Computed values

Crystal & System & Theory & Remark & Result \\
\hline
amorphous HfO$_{2}$ film surface with an areal OH density of 6.7/nm² & reaction MoCl5 → MoCl4* + Cl* at a full inhibitor layer of trimethoxy(propyl)silane (bound by Si(nPr)(OMe)3 + H* → SiC5H13O2* + CH4O; 2.5 per nm²), 1.19 nm² of surface per supercell & HSE06-D3(BJ)//r2SCAN+rVV10 & not checked against measurements; a product has no bond to the surface, and might desorb; a surface atom is drawn up, over an unknown barrier; one patch of a glass that a learned potential made & adsorbed-product state energy with respect to the isolated reactants -2.70 eV \\
TiN (100), bare & reaction Mo(cht)(CO)3 → Mo(cht)(CO)2* + CO* (and then CO leaves to the gas; Mo(cht)(CO)3 = tricarbonyl(cycloheptatriene)molybdenum) at a full inhibitor layer of ethanol (bound by EtOH → C2H5O* + ½ H2; 6.7 per nm²), less one molecule per cell,, 1.78 nm² of surface per supercell & rev-vdW-DF2//r2SCAN+rVV10 & not checked against measurements & adsorbed-product state energy with respect to the isolated reactants 0.83 eV; reaction energy including product desorption, relative to the separated reactants 1.48 eV \\
amorphous SiO$_{2}$ film surface with an areal OH density of 4.1/nm² & reaction O-H* + Ru(EtCp)2 → O-Ru(EtCp)* + EtCpH (Ru(EtCp)2 = bis(ethylcyclopentadienyl)ruthenium) at a full inhibitor layer of (tert-butyl)(dimethylamino)dimethylsilane (bound by SiMe2(tBu)(NMe2) + H* → SiC6H15* + C2H7N; 2.1 per nm²), 1.45 nm² of surface per supercell & ωB97M-V//r2SCAN+rVV10 & not checked against measurements; one patch of a glass that a learned potential made; the slab has a lower form & adsorbed-product state energy with respect to the isolated reactants 1.48 eV \\
clean W(110) & reaction Mo(cht)(CO)3 → Mo(cht)(CO)2* + CO* (Mo(cht)(CO)3 = tricarbonyl(cycloheptatriene)molybdenum) at a full inhibitor layer of aniline (bound by aniline → C6H6N* + ½ H2; 2.7 per nm²), 1.48 nm² of surface per supercell & r2SCAN+rVV10 & not checked against measurements & adsorbed-product state energy with respect to the isolated reactants -1.67 eV \\